| Compound | Symmetry | System | Functional | Remark | Result | measured |
|---|---|---|---|---|---|---|
| Cd3TeS2 | Cmc21 | +2.4% [100] uniaxial strain | Stillinger-Weber (force field) | - | volume 27.9 A^3/atom | - |
| Pb2Pt | I4/mcm | - | r²SCAN | - | bulk modulus 84 GPa | - |
| Sn2BiLiO6 | P4/mmm | - | MACE-MPA-0 (machine-learned potential) | - | lowest optical phonon frequency at Γ (imaginary shown as negative) -256.3 cm⁻¹ | - |
| SnO2 | P3221 | - | WC | - | theoretical minimum direct band gap 1.849 eV | SnO2 (tetragonal, P42/mnm): band gap 3.6 eV |
| AlB2-type ZrB2 | P6/mmm | -3.6% biaxial strain in the (0001) plane | GGA-PBE | - | lowest optical phonon frequency at Γ (imaginary shown as negative) 463.3 cm⁻¹ | - |
| hexagonal close-packed Re | - | +0.8% [1-100] uniaxial strain | PET-OMat-S (machine-learned potential) | - | strain energy Es 1.140 meV/atom; uniaxial tensile stress (negative in compression) 2.941 GPa | - |
| Sn2CoMn | P2/m | - | MACE-MPA-0 (machine-learned potential) | without LO-TO splitting | highest-frequency Γ mode without LO–TO splitting 234 cm⁻¹ | - |
| In2GaN3 | P-3m1 | - | PBE0@PBE | - | theoretical energy band gap 1.67 eV | - |
| TaWMo2N4 | P3m1 | - | PET-OMat-S (machine-learned potential) | - | Voigt–Reuss–Hill shear modulus 212.2 GPa; isotropic Young's modulus in the Voigt–Reuss–Hill (VRH) scheme 527.8 GPa; elastic modulus C11 547.0 GPa; elastic modulus C12 221.9 GPa; elastic modulus C13 212.7 GPa; elastic modulus C33 724.0 GPa | - |
| Ge2SSe | Amm2 | - | r2SCAN+rVV10 | - | harmonic average of the effective mass of holes over crystal directions 0.120 mₑ | - |
| Zr2InRbO6 | I-42m | pressure: 6 GPa | revTPSS | - | theoretical energy band gap 1.88 eV | - |
| Bi2SnInCu2Pd2 | P3m1 | - | r²SCAN | - | density of electronic states g(E) within roughly 0.2 eV on either side of the Fermi level 0.342 states/eV per atom | - |